DFT results

crystal; space group; case; theory; remark; result
YIn3Sc4N8; No. 6; -; r²SCAN; -; mean atomic volume 12.3 Å³/atom
Mg2MnS3; No. 119; -; PBEsol; -; net magnetization 0.00 μ_B/atom
ordered Sn0.2Si0.8C; No. 156; uniaxial [11-20] strain of +3%; PBEsol; -; electron band mass 0.45 mₑ
Ni3IrSi4; No. 6; +2% (100) biaxial strain, out-of-plane dimension fixed; PBE; doubtful; E_strained − E_unstrained 10.95 meV/atom